Calculated properties

crystal; symmetry; method; remark; result
CoAlSi; P21/m; DFT-HSE06; -; calculated band gap 0.00 eV
Ba-Cu-Zn compound Ba₂CuZn; R3m; PET-OMat-S (machine-learned potential); without LO-TO splitting; top zone-centre optical mode 132 cm⁻¹
C15 TaCo2; Fd-3m; DFT-HSE06; "doubtful; without LO-TO splitting"; top zone-centre optical mode 332 cm⁻¹
ordered MgBiAs₀.₅P₀.₅; C2; DFT-PBEsol; doubtful: the gap is so narrow that the bands may be inverted; hole effective mass mh* harmonically averaged over directions 0.094 mₑ